r2SCAN+rVV10 gives Y6Bi2SbSe3 (space group C2/m, monoclinic) a reflectivity (450 nm) of 36 %, a reflectivity (550 nm) of 29 %, a reflectivity (633 nm) of 29 % and a reflectivity (650 nm) of 29 %. r2SCAN gives Na2ZrSi4O11 (space group C2/c, monoclinic) a linear pressure coefficient of Eg of 41.0 meV/GPa, a calculated hydrostatic deformation potential of the gap (dE_g/dlnV) of -3.78 eV, a calculated direct-gap volume deformation potential aV of -3.68 eV and an inverse volume compressibility of 92.0 GPa. r2SCAN shifted to the HSE06 gap + spin-orbit coupling predicts that CaHI2 (space group C2/m) has a n(589 nm) nearly ⊥ bc of 1.88, a n (E ∥ b, λ = 589 nm) of 1.92 and a refractive index at 589 nm at 7° to the c axis of 1.93. r2SCAN gives La3Pd4Ga2 (space group C2/m, monoclinic) a shear modulus G of 21.4 GPa, an E of 59.4 GPa, a Poisson's coefficient ν of 0.39, a density of 8.15 g/cc, an inverse volume compressibility of 85.3 GPa and a universal anisotropic index of 0.81.